First-principles data

r2SCAN gives an O atom (bonded to 1 In and 2 Ga; 3.89 Å from the defect) at interstitial H (charge +1; as a hydroxyl; nearest metals Zn at 2.3 Å, Ga at 2.4 Å, Zn at 2.8 Å, In at 3.0 Å and Ga at 3.1 Å) in InGaZnO4 in the amorphous state (remark: such values missed their lab check; a learned potential made the glass; the structure isn't a minimum in HSE06; includes a lasting rearrangement of the glass) a nuclear quadrupole coupling constant C_Q of ¹⁷O of 6.02 MHz and an asymmetry parameter of the nuclear quadrupole interaction of 0.51.